Calculated properties

Q: What does HSE06 give for Mg2PbGePAs3 in P1?
A: The formation enthalpy is -0.28 eV/atom.

Q: What does HSE06 give for Hf2GaN in R3m (at 7.5 GPa)?
A: The V/N is 14.9 Å^3/atom.

Q: What does r2SCAN-L give for Al$_{4}$Nb$_{5}$TiW$_{2}$ in I4mm?
A: The formation enthalpy is -0.19 eV/atom.

Q: What does LDA give for Ba$_{2}$PdSr$_{3}$ in C2/m?
A: The density of states within about 0.4 eV of the Fermi energy is 1.062 states/eV per atom.

Q: What does HSE06 give for Br$_{6}$MoNa$_{2}$ in R-3 (-1.5% uniaxial strain parallel to [11-20])?
A: The largest atomic spin magnetic moment is 1.661 Bohr magnetons.

Task: estimate the LDA result for Ba2Y2O5 in C2/m (-3% uniaxial strain along [100]).
Answer: computed bandgap energy 2.67 eV

Q: What does PET-OMAD-S (machine-learned potential) give for MoPt$_{2}$ in Immm (remark: without LO-TO splitting)?
A: The highest-frequency Γ mode without LO–TO splitting is 187 cm⁻¹.

Q: What does r²SCAN give for Ta3Nb2CN4 in P3m1?
A: The phonon-limited in-plane resistivity ρ$_{ab}$ at 300 K is 17.70 uOhm cm, the electron-phonon coupling constant λ is 0.246 and the electron mean free path λ (300 K) is 8.237 nm.

Q: What does PBEsol give for Al$_{2}$RuTi in P-6m2?
A: The Debye temperature from elastic constants is 524.6 K.

Q: What does optB86b-vdW give for O$_{4}$Ra$_{3}$Se$_{2}$Sr$_{3}$ in P-1 (constrained to the Ra$_{3}$Sr$_{3}$S$_{2}$O$_{4}$ lattice)?
A: The computed lowest direct bandgap is 2.050 eV.

Task: estimate the TASK result for AgNaSe in F-43m.
Answer: computed bandgap energy 1.31 eV

Task: estimate the PET-OMAD-S (machine-learned potential) result for GeNbTi in P-62m.
Answer: VRH shear modulus G 71.33 GPa, Hill-averaged Young's modulus 185.1 GPa, elastic stiffness c11 255.1 GPa, elastic stiffness c12 102.6 GPa, elastic stiffness c13 114.6 GPa and elastic stiffness c33 203.3 GPa

Q: What does PET-OMAD-S (machine-learned potential) give for Sc2GaN3 in P-3m1?
A: The elastic stiffness c44 is 81.90 GPa, the ν$_{VRH}$ is 0.284, the speed of sound (longitudinal, polycrystalline) is 8.084 km/s, the v$_{t}$ (polycrystal) is 4.441 km/s and the Debye temperature from elastic constants is 671.9 K.

Q: What does Stillinger-Weber (force field) give for zinc-blende cadmium(II) selenide (-2.4% uniaxial strain parallel to [111])?
A: The E$_{strain}$ is 4.424 meV/atom and the stress along the uniaxial loading direction (positive for tension) is -2.120 GPa.

Q: What does PBEsol give for CaK$_{2}$MgP$_{2}$ in P-4m2?
A: The average electron effective mass is 0.21 m_0.

Q: What does LDA give for MgS$_{4}$Zn$_{3}$ in P-43m (under biaxial strain of -3% in the (001) plane)?
A: The E$_{strain}$ is 10.04 meV/atom and the avg. in-plane stress (+ = tension) is -2.813 GPa.

Q: What does r2SCAN+rVV10 give for Sb$_{2}$Se$_{4}$Si in R-3m?
A: The formation enthalpy is -0.16 eV/atom.

Q: What does PBEsol give for In$_{2}$MgS$_{2}$Te$_{2}$ in C2?
A: The VRH shear modulus G is 13.92 GPa, the Hill-averaged Young's modulus is 35.85 GPa, the max. Γ phonon freq. (computed cell) is 315.4 cm⁻¹, the ν$_{VRH}$ is 0.288, the speed of sound (longitudinal, polycrystalline) is 3.198 km/s and the v$_{t}$ (polycrystal) is 1.745 km/s.

Q: What does r²SCAN give for Cd$_{2}$HgMg$_{2}$Te$_{5}$ in R3m (under biaxial strain of -2.4% in the (0001) plane) (remark: without LO-TO splitting)?
A: The highest-frequency Γ mode without LO–TO splitting is 282 cm⁻¹.

Task: estimate the PBEsol result for Cl$_{6}$RbScZn in P312.
Answer: max. Γ phonon freq. (computed cell) 320.8 cm⁻¹

Q: What does PET-MAD-S 1.6 (machine-learned potential) give for Al$_{2}$HfRu in I-4m2?
A: The max. Γ phonon freq. (computed cell) is 348.0 cm⁻¹.

Q: What does r²SCAN give for bismuth triselenide in R-3c (constrained to the Bi$_{2}$S$_{3}$ lattice)?
A: The ⟨d$_{NN}$⟩ is 2.793 angstrom and the mean distance between the selenium site and the 4 closest atoms is 2.837 angstrom.

Task: estimate the r²SCAN result for AgAu$_{2}$In$_{2}$Ni in C2 (+3% biaxial strain in (010), no Poisson relaxation) (remark: without LO-TO splitting).
Answer: highest-frequency Γ mode without LO–TO splitting 182 cm⁻¹

Task: estimate the rev-vdW-DF2 result for ScIn3AlN5 in R3m.
Answer: computed lowest direct bandgap 0.548 eV

Q: What does r²SCAN give for AgCaGaTe$_{3}$ in Cm?
A: The formation enthalpy is -0.72 eV/atom.

Task: estimate the r²SCAN result for GeSiN2O in Cm (+1% biaxial strain in the (001) plane).
Answer: a-axis length 10.28 angstrom, b-axis length 3.008 angstrom, c-axis lattice parameter 4.756 angstrom, crystal density 3.691 g cm⁻³, ⟨d$_{NN}$⟩ 1.700 angstrom and minimum first-shell coordination distance d$_{min}$ of N 1.734 angstrom

Q: What does MACE-MPA-0 (machine-learned potential) give for Ca$_{2}$HgPb in Fm-3m?
A: The lowest ω$_{opt}$(Γ) (< 0 if imaginary) is 54.29 cm⁻¹.

Task: estimate the r²SCAN result for kesterite copper zinc tin selenide in I-4 (at 1.5 GPa).
Answer: volume change -2.165 %

Task: estimate the PBEsol result for K$_{2}$Li$_{2}$SSe in P4mm.
Answer: V/N 22.4 Å^3/atom

Task: estimate the SOGGA result for AlGa$_{2}$Ni$_{2}$ in P-3m1 (under biaxial strain of +1% in the (0001) plane).
Answer: V/N 13.5 Å^3/atom

Task: estimate the PET-OMAD-S (machine-learned potential) result for H$_{2}$K$_{2}$S in I4/mmm.
Answer: elastic stiffness c44 7.85 GPa, ν$_{VRH}$ 0.272, speed of sound (longitudinal, polycrystalline) 4.526 km/s, v$_{t}$ (polycrystal) 2.533 km/s and Debye temperature from elastic constants 311.5 K

Q: What does SCAN give for Ge$_{2}$S$_{3}$Sr in P-3m1?
A: The V/N is 22.4 Å^3/atom.